Calculated properties

compound; space group; theory; result
MnMoO4·H2O; C2/c; r²SCAN+U+rVV10; volume 12.2 Å3/atom
PbCoO(PO4); C2/c; r²SCAN+U; magnetic moment 0.00 μ_B/atom